Calculated properties

## ordered Mg0.5Zn0.5Se [Pmn21, No. 31]
r²SCAN+rVV10 and r²SCAN results
remark: signs depend on the cell's orientation
piezoelectric stress constant (e15): 0.11 C m⁻²
piezoelectric stress constant (e24): 0.12 C m⁻²
piezoelectric stress constant (e31): 0.13 C m⁻²
piezoelectric stress constant (e32): 0.16 C m⁻²
piezoelectric stress constant (e33): -0.30 C m⁻²

## Cd3Te2Se [Cc]
r²SCAN+rVV10 and r²SCAN results
remark: signs depend on the cell's orientation
piezoelectric stress constant (e11): 0.10 C m⁻²
piezoelectric stress constant (e12): -0.10 C m⁻²
piezoelectric stress constant (e13): -0.01 C m⁻²
piezoelectric stress constant (e15): 0.07 C m⁻²
piezoelectric stress constant (e24): 0.08 C m⁻²
piezoelectric stress constant (e26): -0.10 C m⁻²

## SrBi2Ta2O9 [Cmc21, No. 36]
r²SCAN+rVV10 and r²SCAN results
remark: signs depend on the cell's orientation
piezoelectric stress constant (e15): 0.83 C m⁻²
piezoelectric stress constant (e24): 0.17 C m⁻²
piezoelectric stress constant (e31): 0.14 C m⁻²
piezoelectric stress constant (e32): 0.23 C m⁻²
piezoelectric stress constant (e33): 0.67 C m⁻²

## Ag2BeSiSe4 [I-4, No. 82]
r²SCAN results
remark: signs depend on the cell's orientation
piezoelectric stress constant (e14): 0.32 C m⁻²
piezoelectric stress constant (e15): -0.01 C m⁻²
piezoelectric stress constant (e31): 0.01 C m⁻²
piezoelectric stress constant (e36): -0.01 C m⁻²